1. UIrSi (Pnma): r2SCAN+rVV10 formation energy from the elements -0.81 eV per atom
2. BaCuGa (#187): r2SCAN formation energy from the elements -0.23 eV per atom